Computed values

crystal	case	method	remark	harmonic ΔG_ads at 200 °C, 10 Pa [eV]	harmonic ΔG_ads at 300 °C, 10 Pa [eV]	harmonic ΔG_ads at 400 °C, 10 Pa [eV]
TiCl3 adsorbed on Al-terminated γ-TiAl(110)	-	optB88-vdW//rev-vdW-DF2	the same calculation in rev-vdW-DF2 missed its lab check on binding energies	-1.38	-1.10	-0.83
Zn(C2H5)(dmap) adsorbed on Ni(111)	dmap: 1-dimethylamino-2-propoxide	optB88-vdW//rev-vdW-DF2	the same calculation in rev-vdW-DF2 missed its lab check on binding energies	-0.96	-0.66	-0.36
CH3OH on the Ru/Si-terminated CsCl-type RuSi(110) surface	-	optB88-vdW//rev-vdW-DF2	the same calculation in rev-vdW-DF2 missed its lab check on binding energies	0.58	0.81	1.04
cymene adsorbed on Ru(10-15)	cymene: p-cymene	r2SCAN+rVV10//rev-vdW-DF2	the same calculation in rev-vdW-DF2 missed its lab check on binding energies	-1.95	-1.63	-1.32
NHNH adsorbed on Mo/N-terminated β-Mo2N(001)	-	RPBE//rev-vdW-DF2	the same calculation in rev-vdW-DF2 missed its lab check on binding energies	-1.21	-0.94	-0.67
adsorbed BBr3 on Mo(111)	-	rev-vdW-DF2	this method missed its lab check on binding energies; some starts fell apart, so it may be short-lived	-1.80	-1.55	-1.30
CF4 adsorbed on Rh(111)	-	r2SCAN+rVV10//rev-vdW-DF2	the same calculation in rev-vdW-DF2 missed its lab check on binding energies; the slab's lower magnetic state isn't used	0.80	1.00	1.20
MoCl5 adsorbed on Mo/Si-terminated tetragonal MoSi2(110)	-	r2SCAN+rVV10//rev-vdW-DF2	the same calculation in rev-vdW-DF2 missed its lab check on binding energies	-4.56	-4.27	-3.97
atomic Cl adsorbed on Si-terminated MnP-type RhSi(011) (axes b < a < c)	-	rev-vdW-DF2	this method missed its lab check on binding energies	-2.65	-2.45	-2.25
Zn(C2H5)F adsorbed on Ir(111)	-	rev-vdW-DF2	this method missed its lab check on binding energies; some starts fell apart, so it may be short-lived	-0.15	0.09	0.33
H2O on Si-terminated CoSi2(111)	-	rev-vdW-DF2	this method missed its lab check on binding energies	0.73	0.94	1.15
Ta((CH3)3CN)(N(CH3)2)3 adsorbed on Si-terminated TaSi2(10-12)	-	optB88-vdW//rev-vdW-DF2	the same calculation in rev-vdW-DF2 missed its lab check on binding energies	-0.53	-0.16	0.20
SiBrCl3 adsorbed on Si-terminated tetragonal WSi2(112)	-	rev-vdW-DF2	this method missed its lab check on binding energies	0.81	1.06	1.30
CH3 adsorbate on PtSi(011) with Si termination, indexed with axes b < a < c	-	optB88-vdW//rev-vdW-DF2	the same calculation in rev-vdW-DF2 missed its lab check on binding energies	-1.75	-1.51	-1.28
H2 adsorbed on Co/Si-terminated CoSi(100)	-	optB88-vdW//rev-vdW-DF2	the same calculation in rev-vdW-DF2 missed its lab check on binding energies	0.42	0.62	0.82
Al/Sc-terminated Al3Sc(111) with adsorbed AlBr2Cl	-	optB88-vdW//rev-vdW-DF2	the same calculation in rev-vdW-DF2 missed its lab check on binding energies	-0.76	-0.51	-0.26
MoOI on Si-terminated Mo3Si(110)	-	rev-vdW-DF2	this method missed its lab check on binding energies	-4.03	-3.73	-3.44
adsorbed CH3F on Co(0001)	-	rev-vdW-DF2	this method missed its lab check on binding energies	0.78	0.97	1.16
N/Ti-terminated TiN(100) with adsorbed TiCl4	-	rev-vdW-DF2	this method missed its lab check on binding energies	-2.41	-2.13	-1.84
SiH3N(C(CH3)(NCH3))(CH3) adsorbed on the Cu(111) surface	-	r2SCAN+rVV10//rev-vdW-DF2	the same calculation in rev-vdW-DF2 missed its lab check on binding energies; some starts fell apart, so it may be short-lived	-0.01	0.31	0.61
AlH(N(CH3)2)2 adsorbed on Al-terminated RuAl(100)	-	rev-vdW-DF2	this method missed its lab check on binding energies	-1.73	-1.40	-1.09
TiBr4 on Si-terminated TiSi(210) (b < c < a setting)	-	r2SCAN+rVV10//rev-vdW-DF2	the same calculation in rev-vdW-DF2 missed its lab check on binding energies	-1.14	-0.87	-0.60
CH3CH(CH3)OH* on Si-terminated TiSi2(021) (C49 phase, cell with a < c < b)	-	optB88-vdW//rev-vdW-DF2	the same calculation in rev-vdW-DF2 missed its lab check on binding energies	0.54	0.79	1.03
SiCl3CH3 on Si-terminated NbSi2(10-12)	-	r2SCAN+rVV10//rev-vdW-DF2	the same calculation in rev-vdW-DF2 missed its lab check on binding energies	0.77	1.01	1.25
Al/Ni-terminated NiAl(110) with adsorbed AlH2I	-	optB88-vdW//rev-vdW-DF2	the same calculation in rev-vdW-DF2 missed its lab check on binding energies	-0.66	-0.39	-0.12
TiBr3 on Al-terminated Al3Ti(110)	-	r2SCAN+rVV10//rev-vdW-DF2	the same calculation in rev-vdW-DF2 missed its lab check on binding energies; may include the slab's own magnetism; the program warned about an electronic state	-1.39	-1.11	-0.83
Ta(CH3O)5 on Al-terminated Al3Ta(110)	-	r2SCAN+rVV10//rev-vdW-DF2	the same calculation in rev-vdW-DF2 missed its lab check on binding energies; some starts fell apart, so it may be short-lived	-2.14	-1.80	-1.47
AlH3(N(CH3)3)/CoAl(110) (Al/Co termination)	-	RPBE//rev-vdW-DF2	the same calculation in rev-vdW-DF2 missed its lab check on binding energies	-1.17	-0.91	-0.65
adsorbed AlH2Br on W(110)	-	optB88-vdW//rev-vdW-DF2	the same calculation in rev-vdW-DF2 missed its lab check on binding energies; some starts fell apart, so it may be short-lived	-2.01	-1.75	-1.50
SiClF3 on Si-terminated Mo5Si3(110)	-	rev-vdW-DF2	this method missed its lab check on binding energies	0.89	1.11	1.34
Al/Ir-terminated IrAl(110) with adsorbed CH3CCH	-	optB88-vdW//rev-vdW-DF2	the same calculation in rev-vdW-DF2 missed its lab check on binding energies	-1.21	-0.93	-0.67
CH2CCHC(CH2)OH on a ScSi(010) surface terminated by both Sc and Si atoms (indexed with c < a < b)	-	RPBE//rev-vdW-DF2	the same calculation in rev-vdW-DF2 missed its lab check on binding energies	-0.31	-0.01	0.28